Simulation summary

DFT-r2SCAN predicts that CuAg2O [C2/m] has an average distance d_avg from Ag to the 2 nearest atoms of 2.358 Å and an average distance d_avg from Cu to the 2 nearest atoms of 2.003 Å. DFT-HSE06 predicts that Na3Ag2AuC6 [C2/m] has an average distance d_avg from Ag to the 2 nearest atoms of 2.046 Å. DFT-HSE06 predicts that Ag2CdGeS2Te2 [C2] has an average distance d_avg from Ag to the 2 nearest atoms of 2.567 Å. DFT-r2SCAN gives Cs2LiAg3Cl4I2 [P1] an average distance d_avg from Ag to the 2 nearest atoms of 2.603 Å.